Calculated properties

crystal	space group	case	method	result
tetragonal Fe5CoPd2Ni2	No. 123	under biaxial strain of +2% in the (001) plane	r2SCAN	density of states N(E) averaged over approximately E_F ± 0.2 eV 0.704 states/eV per atom; spin polarization P close to the Fermi level -63.77 %; maximum site-projected spin moment 3.304 μ_B; ΔE vs. the undeformed cell 4.197 meV/atom; mean in-plane stress (negative in compression) 2.942 GPa
monoclinic ordered Sn0.5Si3.5C	No. 8	under biaxial strain of +1.6% in the (001) plane	r2SCAN	density of states N(E) averaged over approximately E_F ± 0.2 eV 0.026 states/eV per atom; ΔE vs. the undeformed cell 6.264 meV/atom; mean in-plane stress (negative in compression) 3.655 GPa